Within r²SCAN+rVV10, TiCp2Me2 adsorbed on α-cristobalite SiO2(101) with 4.9 single silanols per nm² (associative (non-dissociative) adsorption at 0.61 nm⁻²) is found to have an E_def(surface) of 0.13 eV, a distortion energy of the adsorbate, E_dist,ads of 0.01 eV, an interaction energy between the distorted adsorbate and distorted surface of -0.97 eV and a nonlocal dispersion contribution to the adsorption energy of -0.46 eV.
Within r²SCAN+rVV10, MgCp2 adsorbed on amorphous InGaZnO4 with 6.9 OH per nm² (associative (non-dissociative) adsorption at 0.86 nm⁻²) (remark: partly dissociated, with a bond stretched by over 18%; one small patch, and a learned potential made the glass; the surface is metastable, as it has a lower form; a bond of the surface opens) is found to have an E_def(surface) of 2.24 eV, a distortion energy of the adsorbate, E_dist,ads of 2.75 eV, an interaction energy between the distorted adsorbate and distorted surface of -7.06 eV and a nonlocal dispersion contribution to the adsorption energy of -0.68 eV.
H2O2 adsorbed on bare monoclinic HfO2(-111) (coverage 0.76 per nm², intact) was studied in r²SCAN+rVV10 (remark: at best metastable, as a reacted form is lower in r2SCAN+rVV10), where its E_def(surface) equals 0.41 eV, its distortion energy of the adsorbate, E_dist,ads equals 0.39 eV, its interaction energy between the distorted adsorbate and distorted surface equals -2.39 eV, its nonlocal dispersion contribution to the adsorption energy equals -0.22 eV, its change in zero-point energy upon adsorption equals 0.01 eV and its highest-frequency harmonic mode of the adsorbate equals 3345 1/cm.
atomic F adsorbed on Si(111), with one CH3 on each top Si atom (adsorbate loading of 0.87 per nm²) was studied in r²SCAN+rVV10 (remark: a bond of the surface opens), where its E_def(surface) equals 2.20 eV, its interaction energy between the distorted adsorbate and distorted surface equals -5.16 eV, its nonlocal dispersion contribution to the adsorption energy equals -0.10 eV, its change in zero-point energy upon adsorption equals 0.07 eV and its highest-frequency harmonic mode of the adsorbate equals 692 1/cm.
H2Se adsorbed on TiN(111), with a full layer of NH in the places of the next N (coverage 1.08 per nm², intact) was studied in r²SCAN+rVV10 (remark: an idealized termination), where its E_def(surface) equals 0.03 eV, its distortion energy of the adsorbate, E_dist,ads equals 0.00 eV, its interaction energy between the distorted adsorbate and distorted surface equals -0.29 eV, its nonlocal dispersion contribution to the adsorption energy equals -0.15 eV, its change in zero-point energy upon adsorption equals 0.03 eV and its highest-frequency harmonic mode of the adsorbate equals 2410 1/cm.
EtCOOH adsorbed on bare α-Al2O3(0001) (coverage 0.73 per nm², intact) was studied in r²SCAN+rVV10 (remark: at best metastable, as a reacted form is lower in r2SCAN+rVV10), where its E_def(surface) equals 0.37 eV, its distortion energy of the adsorbate, E_dist,ads equals 0.15 eV, its interaction energy between the distorted adsorbate and distorted surface equals -2.29 eV and its nonlocal dispersion contribution to the adsorption energy equals -0.29 eV.
Within r²SCAN+rVV10, NbCl₅(ads) on clean Ir(111) (associative (non-dissociative) adsorption at 0.98 nm⁻²) is found to have an E_def(surface) of 0.35 eV, a distortion energy of the adsorbate, E_dist,ads of 3.25 eV, an interaction energy between the distorted adsorbate and distorted surface of -6.84 eV, a nonlocal dispersion contribution to the adsorption energy of -1.00 eV, a change in zero-point energy upon adsorption of 0.03 eV and a highest-frequency harmonic mode of the adsorbate of 372 1/cm.
MeOH adsorbed on β-Si3N4(0001) with 6.0 OH and 6.0 NH per nm² (associative (non-dissociative) adsorption at 0.67 nm⁻²) was studied in r²SCAN+rVV10 (remark: the surface is metastable, as it has a lower form), where its E_def(surface) equals 0.33 eV, its distortion energy of the adsorbate, E_dist,ads equals 0.02 eV, its interaction energy between the distorted adsorbate and distorted surface equals -1.06 eV, its nonlocal dispersion contribution to the adsorption energy equals -0.14 eV, its change in zero-point energy upon adsorption equals 0.07 eV and its highest-frequency harmonic mode of the adsorbate equals 3480 1/cm.
GaMe3 adsorbed on 4H-SiC(0001), with one H on each top Si atom (associative (non-dissociative) adsorption at 1.02 nm⁻²) was studied in r²SCAN+rVV10, where its E_def(surface) equals 0.00 eV, its distortion energy of the adsorbate, E_dist,ads equals 0.02 eV, its interaction energy between the distorted adsorbate and distorted surface equals -0.37 eV and its nonlocal dispersion contribution to the adsorption energy equals -0.27 eV.
Within r²SCAN+rVV10, atomic sulfur on the bare Mo(110) surface (adsorbate loading of 0.89 per nm²) is found to have an E_def(surface) of 0.18 eV, an interaction energy between the distorted adsorbate and distorted surface of -6.67 eV, a nonlocal dispersion contribution to the adsorption energy of -0.19 eV, a change in zero-point energy upon adsorption of 0.04 eV and a highest-frequency harmonic mode of the adsorbate of 362 1/cm.
SiMe4 adsorbed on Ru(0001), with a quarter layer of O in hcp hollows (2×2) (coverage 0.99 per nm², intact) was studied in r²SCAN+rVV10, where its E_def(surface) equals 0.02 eV, its distortion energy of the adsorbate, E_dist,ads equals 0.11 eV, its interaction energy between the distorted adsorbate and distorted surface equals -0.95 eV and its nonlocal dispersion contribution to the adsorption energy equals -0.46 eV.
Within r²SCAN+rVV10, HNMe2 adsorbed on bare β-Ga2O3(010) (associative (non-dissociative) adsorption at 0.73 nm⁻²) (remark: the surface is metastable, as it has a lower form) is found to have an E_def(surface) of 0.41 eV, a distortion energy of the adsorbate, E_dist,ads of 0.08 eV, an interaction energy between the distorted adsorbate and distorted surface of -2.82 eV and a nonlocal dispersion contribution to the adsorption energy of -0.29 eV.
O2 adsorbed on chlorinated rutile TiO2(110), with 2.6 terminal Cl and 2.6 bridging Cl per nm² (coverage 0.87 per nm², intact) was studied in r²SCAN+rVV10, where its E_def(surface) equals 0.01 eV, its distortion energy of the adsorbate, E_dist,ads equals 0.00 eV, its interaction energy between the distorted adsorbate and distorted surface equals -0.25 eV, its nonlocal dispersion contribution to the adsorption energy equals -0.15 eV, its change in zero-point energy upon adsorption equals 0.02 eV and its highest-frequency harmonic mode of the adsorbate equals 1620 1/cm.
SiCl₄ adsorbed on AlN(10-10) with one OH on each top Al and one H on each top N (associative (non-dissociative) adsorption at 1.08 nm⁻²) was studied in r²SCAN+rVV10 (remark: the surface is metastable, as it has a lower form; at best metastable, as a reacted form is lower in r2SCAN+rVV10), where its E_def(surface) equals 1.13 eV, its distortion energy of the adsorbate, E_dist,ads equals 3.12 eV, its interaction energy between the distorted adsorbate and distorted surface equals -4.87 eV, its nonlocal dispersion contribution to the adsorption energy equals -0.49 eV, its change in zero-point energy upon adsorption equals 0.02 eV and its highest-frequency harmonic mode of the adsorbate equals 494 1/cm.
Within r²SCAN+rVV10, Co2(CO)8 adsorbed on bare Cu(111) (coverage 1.14 per nm², intact) (remark: at best metastable, as a reacted form is lower in r2SCAN+rVV10) is found to have an E_def(surface) of 0.21 eV, a distortion energy of the adsorbate, E_dist,ads of 3.25 eV, an interaction energy between the distorted adsorbate and distorted surface of -5.09 eV and a nonlocal dispersion contribution to the adsorption energy of -1.23 eV.
AlMe3 adsorbed on InP(100)-(2×2), ending in P dimers with one H each (coverage 0.72 per nm², intact) was studied in r²SCAN+rVV10 (remark: at best metastable, as a reacted form is lower in r2SCAN+rVV10), where its E_def(surface) equals 0.10 eV, its distortion energy of the adsorbate, E_dist,ads equals 0.24 eV, its interaction energy between the distorted adsorbate and distorted surface equals -1.45 eV and its nonlocal dispersion contribution to the adsorption energy equals -0.32 eV.
Within r²SCAN+rVV10, SiCl₂(ads) on clean Rh(111) (associative (non-dissociative) adsorption at 1.01 nm⁻²) (remark: at best metastable, as a reacted form is lower in r2SCAN+rVV10) is found to have an E_def(surface) of 0.13 eV, a distortion energy of the adsorbate, E_dist,ads of 0.06 eV, an interaction energy between the distorted adsorbate and distorted surface of -4.16 eV, a nonlocal dispersion contribution to the adsorption energy of -0.42 eV, a change in zero-point energy upon adsorption of 0.04 eV and a highest-frequency harmonic mode of the adsorbate of 581 1/cm.
Within r²SCAN+rVV10, O₃(ads) on clean Ni(111) (associative (non-dissociative) adsorption at 1.20 nm⁻²) (remark: a lower site may have been missed; at best metastable, as a reacted form is lower in r2SCAN+rVV10) is found to have an E_def(surface) of 0.25 eV, a distortion energy of the adsorbate, E_dist,ads of 1.49 eV, an interaction energy between the distorted adsorbate and distorted surface of -5.33 eV, a nonlocal dispersion contribution to the adsorption energy of -0.25 eV, a change in zero-point energy upon adsorption of 0.01 eV and a highest-frequency harmonic mode of the adsorbate of 751 1/cm.
Within r²SCAN+rVV10, NH₃ adsorbed on freestanding monolayer h-BN (associative (non-dissociative) adsorption at 0.74 nm⁻²) is found to have an E_def(surface) of 0.00 eV, a distortion energy of the adsorbate, E_dist,ads of 0.00 eV, an interaction energy between the distorted adsorbate and distorted surface of -0.15 eV, a nonlocal dispersion contribution to the adsorption energy of -0.08 eV, a change in zero-point energy upon adsorption of 0.03 eV and a highest-frequency harmonic mode of the adsorbate of 3587 1/cm.
Within r²SCAN+rVV10, GeH4 adsorbed on bare Ge(100), with buckled dimers (p(2×2)) (coverage 0.78 per nm², intact) (remark: at best metastable, as a reacted form is lower in r2SCAN+rVV10) is found to have an E_def(surface) of 0.04 eV, a distortion energy of the adsorbate, E_dist,ads of 0.07 eV, an interaction energy between the distorted adsorbate and distorted surface of -0.51 eV, a nonlocal dispersion contribution to the adsorption energy of -0.19 eV, a change in zero-point energy upon adsorption of 0.02 eV and a highest-frequency harmonic mode of the adsorbate of 2199 1/cm.
trisilylamine adsorbed on bare Co(0001) (associative (non-dissociative) adsorption at 1.19 nm⁻²) was studied in r²SCAN+rVV10 (remark: at best metastable, as a reacted form is lower in r2SCAN+rVV10), where its E_def(surface) equals 0.25 eV, its distortion energy of the adsorbate, E_dist,ads equals 3.95 eV, its interaction energy between the distorted adsorbate and distorted surface equals -8.47 eV and its nonlocal dispersion contribution to the adsorption energy equals -0.83 eV.
Within r²SCAN+rVV10, atomic O adsorbed on hydroxylated wurtzite ZnO(10-10), with 3.0 terminal OH, 3.0 bridging OH and 3.0 H2O per nm² (adsorbate loading of 0.75 per nm²) (remark: at best metastable, as a reacted form is lower in r2SCAN+rVV10; a bond of the surface opens) is found to have an E_def(surface) of 3.19 eV, an interaction energy between the distorted adsorbate and distorted surface of -4.99 eV, a nonlocal dispersion contribution to the adsorption energy of -0.09 eV, a change in zero-point energy upon adsorption of 0.09 eV and a highest-frequency harmonic mode of the adsorbate of 927 1/cm.
atomic Br adsorbed on bare cubic TaN(100), distorted (coverage 0.65 per nm²) was studied in r²SCAN+rVV10 (remark: the thin slab distorts; the surface is metastable, as it has a lower form), where its E_def(surface) equals 0.29 eV, its interaction energy between the distorted adsorbate and distorted surface equals -4.38 eV, its nonlocal dispersion contribution to the adsorption energy equals -0.17 eV, its change in zero-point energy upon adsorption equals 0.02 eV and its highest-frequency harmonic mode of the adsorbate equals 204 1/cm.
SiH₂Cl₂ adsorbate on dimerized Si₀.₅Ge₀.₅(100), 2×1 reconstruction, every dimer atom carrying exactly one Cl (associative (non-dissociative) adsorption at 0.82 nm⁻²) was studied in r²SCAN+rVV10 (remark: one random arrangement of the alloy), where its E_def(surface) equals 0.01 eV, its distortion energy of the adsorbate, E_dist,ads equals 0.00 eV, its interaction energy between the distorted adsorbate and distorted surface equals -0.25 eV, its nonlocal dispersion contribution to the adsorption energy equals -0.19 eV, its change in zero-point energy upon adsorption equals 0.02 eV and its highest-frequency harmonic mode of the adsorbate equals 2297 1/cm.